Calculated properties

- ordered WTa$_{0.5}$Nb$_{0.5}$C$_{2}$ (space group Pmmm): PBEsol+DMFT largest lasting magnetic moment of any d shell in the paramagnetic regime 0.051 Bohr magnetons, maximum short-time (τ = 0) d-shell moment 1.646 Bohr magnetons, quasiparticle mass enhancement 1/Z 1.013
- zirconium palladium phosphide ZrPd$_{2}$P$_{2}$ (space group P-3m1): PBEsol+DMFT largest lasting magnetic moment of any d shell in the paramagnetic regime 0.024 Bohr magnetons, maximum short-time (τ = 0) d-shell moment 0.805 Bohr magnetons, quasiparticle mass enhancement 1/Z 1.028
- 3R-NbS$_{2}$: PBEsol+DMFT largest lasting magnetic moment of any d shell in the paramagnetic regime 0.248 Bohr magnetons, maximum short-time (τ = 0) d-shell moment 1.689 Bohr magnetons, quasiparticle mass enhancement 1/Z 1.179
- calcium rhodium silicide CaRhSi (space group P4/nmm): PBEsol+DMFT largest lasting magnetic moment of any d shell in the paramagnetic regime 0.036 Bohr magnetons, maximum short-time (τ = 0) d-shell moment 1.134 Bohr magnetons, quasiparticle mass enhancement 1/Z 1.024
- TiTaMg2 (space group P4/mmm), on the lattice of TiTaIn2: PBEsol+DMFT largest lasting magnetic moment of any d shell in the paramagnetic regime 0.877 Bohr magnetons, maximum short-time (τ = 0) d-shell moment 1.910 Bohr magnetons, quasiparticle mass enhancement 1/Z 1.715
- NiSn intermetallic (space group P6$_{3}$/mmc): PBEsol+DMFT largest lasting magnetic moment of any d shell in the paramagnetic regime 0.043 Bohr magnetons, maximum short-time (τ = 0) d-shell moment 0.970 Bohr magnetons, quasiparticle mass enhancement 1/Z 1.208
- molybdenum ruthenium silicide MoRuSi (space group I4mm): PBEsol+DMFT largest lasting magnetic moment of any d shell in the paramagnetic regime 0.127 Bohr magnetons, maximum short-time (τ = 0) d-shell moment 1.750 Bohr magnetons, quasiparticle mass enhancement 1/Z 1.119
- RbTcF6 (space group Fm-3m): PBEsol+DMFT largest lasting magnetic moment of any d shell in the paramagnetic regime 1.864 Bohr magnetons, maximum short-time (τ = 0) d-shell moment 2.195 Bohr magnetons